Simulation summary

r²SCAN + spin-orbit coupling run on C26H30O19 [C2, #5] finished: valence spin splitting = 0.00 meV, conduction spin splitting = 0.00 meV
r²SCAN + spin-orbit coupling run on Ca7H12At2 [P-6, #174] finished: valence spin splitting = 84 meV, conduction spin splitting = 2 meV
r²SCAN + spin-orbit coupling run on W3ZrRb2O12 [C2, #5] finished: valence spin splitting = 2 meV, conduction spin splitting = 160 meV, conduction spin splitting coefficient α = 0.48 eV Å
r²SCAN + spin-orbit coupling run on C10H5Cl4NS2 [P21, #4] finished: valence spin splitting = 0.00 meV, conduction spin splitting = 0.00 meV
r²SCAN + spin-orbit coupling run on C9H7ClF3NO4S [P-1, #2] finished: valence spin splitting = 0.00 meV, valence spin splitting coefficient α = 0.00 eV Å, conduction spin splitting = 0.00 meV, conduction spin splitting coefficient α = 0.00 eV Å
r²SCAN + spin-orbit coupling run on AlScSe3 [Pnma, #62] finished: valence spin splitting = 0.00 meV, valence spin splitting coefficient α = 0.00 eV Å, conduction spin splitting = 0.00 meV, conduction spin splitting coefficient α = 0.00 eV Å
r²SCAN + spin-orbit coupling run on CsBr4Cl [I41/amd, #141] finished: valence spin splitting = 0.00 meV, valence spin splitting coefficient α = 0.00 eV Å, conduction spin splitting = 0.00 meV, conduction spin splitting coefficient α = 0.00 eV Å
r²SCAN + spin-orbit coupling run on BaBiO(BO3) [C2/m] finished: valence spin splitting = 0.00 meV, valence spin splitting coefficient α = 0.00 eV Å, conduction spin splitting = 0.00 meV, conduction spin splitting coefficient α = 0.00 eV Å
r²SCAN + spin-orbit coupling run on tetrabromostannane (SnBr4) [P21/c, #14] finished: valence spin splitting = 0.00 meV, valence spin splitting coefficient α = 0.00 eV Å, conduction spin splitting = 0.00 meV, conduction spin splitting coefficient α = 0.00 eV Å
r²SCAN + spin-orbit coupling run on Tl2RbIF2 [P21/m, #11] finished: valence spin splitting = 0.00 meV, valence spin splitting coefficient α = 0.00 eV Å, conduction spin splitting = 0.00 meV, conduction spin splitting coefficient α = 0.00 eV Å
r²SCAN + spin-orbit coupling run on Ca2Se3O8 [P-1, #2] finished: valence spin splitting = 0.00 meV, valence spin splitting coefficient α = 0.00 eV Å, conduction spin splitting = 0.00 meV, conduction spin splitting coefficient α = 0.00 eV Å
r²SCAN + spin-orbit coupling run on C12H15F3N4O2Sn [P-1, #2] finished: valence spin splitting = 0.00 meV, valence spin splitting coefficient α = 0.00 eV Å, conduction spin splitting = 0.00 meV, conduction spin splitting coefficient α = 0.00 eV Å
r²SCAN + spin-orbit coupling run on In2TlKCl4 [P2/m, #10] finished: valence spin splitting = 0.00 meV, valence spin splitting coefficient α = 0.00 eV Å, conduction spin splitting = 0.00 meV, conduction spin splitting coefficient α = 0.00 eV Å
r²SCAN + spin-orbit coupling run on AgCsH2 [I-42d, #122] finished: valence spin splitting = 0.00 meV, conduction spin splitting = 0.00 meV
r²SCAN + spin-orbit coupling run on Ba3SiS5 [Pnma] finished: valence spin splitting = 0.00 meV, valence spin splitting coefficient α = 0.00 eV Å, conduction spin splitting = 0.00 meV, conduction spin splitting coefficient α = 0.00 eV Å
r²SCAN + spin-orbit coupling run on LuSrIO6 [P-31c, #163] finished: valence spin splitting = 0.00 meV, valence spin splitting coefficient α = 0.00 eV Å, conduction spin splitting = 0.00 meV, conduction spin splitting coefficient α = 0.00 eV Å